Task: estimate the HSE06 result for N_O in a-InGaZnO4 (cooling rate 270 K/ps) (at an O site originally bonded to Ga at 1.83 Å, Zn at 2.02 Å, In at 2.14 Å, In at 2.21 Å) (remark: a learned potential made the glass; not checked against measurements, and a related check on crystals missed; the RPA puts such levels lower in energy; one site in one model).
Answer: trap depth E_c − E_t (+1/-1) 1.23 eV